r2SCAN+rVV10 run on clean (0001) surface of β-Si3N4, surface Si atom (bonded to 3 N, and to O of the adsorbate; 0.2 Å below the adsorbate-free surface's top heavy atom; one of 2 alike) beside intact adsorbed dicobalt hexacarbonyl tert-butylacetylene, coverage 0.67 per nm² (remark: the surface is metastable, as it has a lower form; partly dissociated, with a bond stretched by over 18%; at best metastable, as a reacted form is lower; a bond of the surface opens) finished: minimum bond distance r_min(Si–N) = 1.63 angstrom, Si-N bond length (max) = 1.77 angstrom, Si(surface)-O(adsorbate) bond distance = 1.71 angstrom